Simulation summary

At the r2SCAN meta-GGA level, tetragonal Cu2MgZr (space group P4/mmm, no. 123) (non-spin-polarized) shows a ρ_calc of 6.16 g/cm3, a cohesive energy per atom of 3.86 eV/atom and a DOS at the Fermi level of 0.504 per eV per atom.
At the r2SCAN+U level, tetragonal CrGaMgO4 (space group P-4m2, no. 115) shows a ρ_calc of 4.80 g/cm3 and a decomposition energy (negative if stable) of 20 meV per atom.
According to r2SCAN meta-GGA, orthorhombic AuEuIn4 (space group Cmcm, no. 63) has a ρ_calc of 8.98 g/cm3, a decomposition energy (negative if stable) of -4 meV per atom, a cohesive energy per atom of 3.02 eV/atom and a DOS at the Fermi level of 0.33 per eV per atom.
At the r2SCAN meta-GGA level, Eu2TiTaO6 (space group P4/mmm) shows a ρ_calc of 8.35 g/cm3, a decomposition energy (negative if stable) of 26 meV per atom, a cohesive energy per atom of 6.70 eV/atom and a DOS at the Fermi level of 0.23 per eV per atom.
At the r2SCAN+U level, monoclinic CrF5Zn (space group C2/c, no. 15) shows a ρ_calc of 4.15 g/cm3 and a decomposition energy (negative if stable) of 48 meV per atom.
At the DFT (PBE) level, Ba2Si (space group Pnma) shows a ρ_calc of 4.35 g/cm3, a decomposition energy (negative if stable) of -20 meV per atom, a cohesive energy per atom of 3.11 eV/atom and a DOS at the Fermi level of 0.021 per eV per atom.
At the r2SCAN meta-GGA level, cubic FeGd2Te4 (space group Fd-3m, no. 227) shows a ρ_calc of 6.12 g/cm3, a decomposition energy (negative if stable) of 105 meV per atom and a cohesive energy per atom of 4.23 eV/atom.
According to r2SCAN meta-GGA, double perovskite Ca2O6SiTi has a ρ_calc of 4.11 g/cm3, a decomposition energy (negative if stable) of 82 meV per atom and a cohesive energy per atom of 6.34 eV/atom.
According to r2SCAN+rVV10, orthorhombic Ag3LiS2 (space group Pccm, no. 49) has a ρ_calc of 5.13 g/cm3 and a cohesive energy per atom of 3.31 eV/atom.
According to r2SCAN+U+rVV10, triclinic H3MoO4 (space group P1, no. 1) has a ρ_calc of 3.57 g/cm3 and a decomposition energy (negative if stable) of 110 meV per atom.
According to r2SCAN+U, monoclinic Co2NaO4 (space group P21/m, no. 11) has a ρ_calc of 4.52 g/cm3 and a decomposition energy (negative if stable) of -8 meV per atom.
According to r2SCAN meta-GGA, CdLu2S4 thiospinel has a ρ_calc of 5.80 g/cm3, a decomposition energy (negative if stable) of -23 meV per atom and a cohesive energy per atom of 4.99 eV/atom. In the lab, it shows a density of 5.91 g/cm³ (spinel, calculated from lattice parameters).